First-principles data

* neodymium hafnium sulfide (NdHf₃S₆) [Cmcm]: r2SCAN+rVV10 least plasma energy over polarisations 2.56 eV, ratio of the second-greatest to the greatest of the three principal plasma energies 0.97, share of sunlight that a flat surface absorbs 59 %, transmittance of daylight through a film 10 nm thick 70 %, plasmonic quality −ε1/ε2 at 633 nm 0.00, reflectance at 633 nm 18 %
* Sr3LaO4 [P4/mmm]: r²SCAN formation energy -3.0 eV/atom
* InAlTe2 [I-42d]: HSE06+D3 volume 32 Å³/atom
* mercury gallium carbide (Hg₂GaC) [P2₁/c]: r²SCAN density 9.53 g/cm³, cohesive energy 2.80 eV/atom, states at Fermi level 0.27 per eV per atom
* thallium indium tin telluride (Tl₂In₁₀Sn₃Te₁₉) [C2]: r2SCAN+rVV10 lattice thermal conductivity in its best direction at 300 K by the Boltzmann equation in r2SCAN 0.32 W/(m K)
* beryllium boride (BeB₄) [Im3̄m]: r²SCAN ratio of the second-greatest to the greatest of the three principal plasma energies 1, share of sunlight that a flat surface absorbs 24 %, transmittance of daylight through a film 10 nm thick 22 %, plasmonic quality −ε1/ε2 at 350 nm 0.24, reflectance at 350 nm 59 %, contrast of the reflectance between polarisations at 350 nm 0 points
* rubidium lutetium tantalum oxide (Rb₃Lu₅Ta₂O₁₄) [Cmcm]: r2SCANh formation energy -3.2 eV/atom
* tantalum iridium antimonide (Ta₉IrSb₂) [P4₂/mmc]: r2SCAN+rVV10 net magnetic moment 0.0 μB/atom